| formula | symmetry | functional | bulk modulus [GPa] |
|---|---|---|---|
| Bi5CaIn2 | I4/mmm | r²SCAN+rVV10 | 49 |